Calculations on an O atom (bonded to 1 In and 2 Ga; 3.80 Å from the defect) at interstitial H (charge -1; as H on metal; nearest metals In at 1.9 Å, In at 2.0 Å, Ga at 2.7 Å, In at 3.1 Å and Zn at 3.2 Å) in amorphous 2:3:1 indium-gallium-zinc oxide with HSE06 on r2SCAN geometries (remark: such values missed their lab check; a learned potential made the glass; usually not the lowest form at this charge; includes a lasting rearrangement of the glass) yield a NQCC C_Q for ¹⁷O of 5.34 MHz.